DFT results

Crystal  Symmetry  Method  Bulk modulus B [GPa]
Laves phase Bi2Cs  -  r²SCAN  30
B2Mg3O2  #166  GGA-PBE  146